First-principles data

crystal  case  method  remark  result
reaction of NH2OH, via its O atom, with the SiO2 cluster model Si(OH)2F-OSi(OH)3 that breaks the Si–O bond in aqueous solution  with 3 extra explicit water molecules and 1 M etchant, via an associative route  ωB97M-V/SMD//B3LYP-D4  this method missed its lab check  electronic energy of the reactant complex relative to the separated reactants -70.3 kJ/mol; electronic energy of the first transition state relative to the separated reactants (Si-O forms) -58.6 kJ/mol; electronic energy of the first intermediate relative to the separated reactants (adduct) -82.2 kJ/mol; electronic energy of the second transition state relative to the separated reactants (3 H transfers) -3.2 kJ/mol; electronic energy of the second intermediate relative to the separated reactants (adduct) -7.1 kJ/mol; electronic energy of the third transition state relative to the separated reactants (Si-O breaks) -2.2 kJ/mol
aqueous Sn(OH)3-OSn(OH)3 + OH⁻ reaction (Sn–O cleavage, SnO2 cluster model)  1 further explicit water, etchant at 1 mol/L, hydrolysis  ωB97M-V/SMD//B3LYP-D4  this method missed its lab check; includes the metal's uptake of water; the metal may hold too few waters; with so few waters the separated reactants lie too high, so the etchant seems too reactive; forms with a further bridge, which can be much lower, were left out  electronic energy of the reactant complex relative to the separated reactants -209.0 kJ/mol; electronic energy of the transition state relative to the separated reactants (Sn-O breaks) -162.9 kJ/mol; electronic energy of the product complex relative to the separated reactants -162.1 kJ/mol
Si(OSiH3)(OH)2-OSiH3 + NH4⁺/F⁻ (aqueous Si–O cleavage, SiO2 cluster model)  associative route in 1 M pre-associated etchant with 3 extra explicit solvent waters  ωB97M-V/SMD//B3LYP-D4  this method missed its lab check  electronic energy of the reactant complex relative to the separated reactants -55.3 kJ/mol; electronic energy of the first transition state relative to the separated reactants (Si-F forms) -40.9 kJ/mol; electronic energy of the intermediate relative to the separated reactants (adduct) -56.3 kJ/mol; electronic energy of the second transition state relative to the separated reactants (Si-O breaks) -15.1 kJ/mol; electronic energy of the product complex relative to the separated reactants -34.1 kJ/mol
aqueous cleavage of the Hf-N bond of Hf(NH2)3-NHHf(NH2)3 (a cluster model of a nitrogen-rich nitride of Hf) by HCl  3 extra explicit H2O, [preassociated etchant] = 1 M, via initial coordination of the entering group to the metal  ωB97M-V/SMD//B3LYP-D4  this method missed its lab check; includes the metal's uptake of water; the metal may hold too few waters; forms with a further bridge, which can be much lower, were left out  electronic energy of the reactant complex relative to the separated reactants -544.7 kJ/mol; electronic energy of the intermediate relative to the separated reactants (with the bond whole and a new group other than water on the metal) -572.9 kJ/mol; electronic energy of the product complex relative to the separated reactants -516.1 kJ/mol